tetragonal Cs2PbSnBr6 in P4/mmm, [100] axis strained uniaxially by +3.6% / CHGNet 0.3.0 (machine-learned potential) / strain energy: 2.536 meV/atom / applied uniaxial stress (σ > 0 for tension): 0.475 GPa